First-principles data

When an In atom (bonded to 6 O at 2.07 to 2.31 Å) in amorphous In-Ga-Zn oxide (In:Ga:Zn = 5:1:3) (defect-free, quenched sample 1) is calculated with r2SCAN meta-GGA (remark: such values missed their lab check, which had only other elements; a learned potential made the glass), the C_Q(¹¹⁵In) is 217 MHz and the electric-field-gradient (EFG) asymmetry η is 0.32.
We ran r2SCAN with semicore states on an In atom (bonded to 6 O at 2.06 to 2.28 Å) in amorphous InGaZnO_x (In/Ga/Zn molar ratio 3/2/1) (defect-free, melt-quenched sample 1) (remark: such values missed their lab check, which had only other elements; a learned potential made the glass) and found that its C_Q(¹¹⁵In) is 213 MHz.
When an In atom (bonded to 6 O at 2.12 to 2.26 Å) in InGaZnO4 in the amorphous state (defect-free, melt-quenched sample 3) is calculated with r2SCAN meta-GGA (remark: such values missed their lab check, which had only other elements; a learned potential made the glass), the C_Q(¹¹⁵In) is -208 MHz and the electric-field-gradient (EFG) asymmetry η is 0.20.
We ran LAK on r2SCAN geometries on an In atom (bonded to 5 O; to 6 O without the defect; 2.69 Å from the defect) at an O vacancy holding one H (charge +1; as H on metal; the missing O was bonded to 3 In and 1 Zn; nearest metals Zn at 2.0 Å, In at 2.1 Å, In at 2.2 Å, In at 2.7 Å and Zn at 2.8 Å) in amorphous indium zinc oxide with an atomic In:Zn ratio of 1:3 (remark: such values missed their lab check, which had only other elements; a learned potential made the glass) and found that its C_Q(¹¹⁵In) is 159 MHz.
We ran LAK on r2SCAN geometries on an In atom (bonded to 4 O; to 5 O without the defect; 2.40 Å from the defect) at an O vacancy holding one H (charge +1; as H on metal; the missing O was bonded to 1 In, 1 Ga and 1 Zn; nearest metals Ga at 1.6 Å, Zn at 2.0 Å, In at 2.4 Å, Zn at 3.5 Å and Zn at 3.7 Å) in amorphous InGaZnO_x (In/Ga/Zn molar ratio 2/1/2) (remark: such values missed their lab check, which had only other elements; a learned potential made the glass) and found that its C_Q(¹¹⁵In) is 265 MHz.
When an In atom (bonded to 5 O at 2.09 to 2.56 Å) in amorphous In-Ga-Zn oxide (In:Ga:Zn = 4:2:3) (defect-free, quenched sample 2) is calculated with HSE06 on r2SCAN geometries (remark: such values missed their lab check, which had only other elements; a learned potential made the glass; the sign means little, as η is near 1), the C_Q(¹¹⁵In) is 164 MHz.
When an In atom (bonded to 6 O at 2.10 to 2.37 Å) in amorphous InGaZnO_x (In/Ga/Zn molar ratio 3/1/2) (defect-free, melt-quenched sample 2) is calculated with LAK on r2SCAN geometries (remark: such values missed their lab check, which had only other elements; a learned potential made the glass), the C_Q(¹¹⁵In) is -251 MHz.
We ran LAK on r2SCAN geometries on an In atom (bonded to 6 O; 3.83 Å from the defect) at an O vacancy holding one H (charge +1; as H on metal; the missing O was bonded to 2 In, 1 Ga and 1 Zn; nearest metals In at 2.1 Å, Ga at 2.1 Å, In at 2.2 Å, Zn at 2.4 Å and Zn at 3.4 Å) in amorphous InGaZnO_x (In/Ga/Zn molar ratio 4/1/1) (remark: such values missed their lab check, which had only other elements; a learned potential made the glass; the sign means little, as η is near 1) and found that its C_Q(¹¹⁵In) is 211 MHz.
When an In atom (bonded to 6 O at 2.02 to 2.49 Å) in amorphous InGaZnO_x (In/Ga/Zn molar ratio 10/1/1) (defect-free, melt-quenched sample 1) is calculated with HSE06 on r2SCAN geometries (remark: such values missed their lab check, which had only other elements; a learned potential made the glass), the C_Q(¹¹⁵In) is -368 MHz.
When an In atom (bonded to 6 O; 3.44 Å from the defect) at interstitial H (charge -1; as a hydroxyl; nearest metals Zn at 2.3 Å, In at 2.6 Å, In at 2.7 Å, In at 3.0 Å and In at 3.0 Å) in amorphous InGaZnO_x (In/Ga/Zn molar ratio 2/1/1) is calculated with LAK on r2SCAN geometries (remark: such values missed their lab check, which had only other elements; a learned potential made the glass; it may ionize in a larger cell; metals trap two of the electrons, and in HSE06 such forms are almost never as stable as charge +1), the C_Q(¹¹⁵In) is 268 MHz.
We ran HSE06 on r2SCAN geometries on an In atom (bonded to 4 O at 2.04 to 2.12 Å) in amorphous InGaZnO_x (In/Ga/Zn molar ratio 5/1/6) (defect-free, melt-quenched sample 4) (remark: such values missed their lab check, which had only other elements; a learned potential made the glass; the sign means little, as η is near 1) and found that its C_Q(¹¹⁵In) is -249 MHz.
When an In atom (bonded to 5 O; 2.73 Å from the defect) at interstitial H (charge +1; as a hydroxyl; nearest metals Zn at 2.3 Å, Ga at 2.5 Å, In at 2.7 Å, Zn at 2.8 Å and Ga at 3.0 Å) in amorphous In-Ga-Zn oxide (In:Ga:Zn = 1:2:1) is calculated with HSE06 on r2SCAN geometries (remark: such values missed their lab check, which had only other elements; a learned potential made the glass; includes a lasting rearrangement of the glass), the C_Q(¹¹⁵In) is 187 MHz.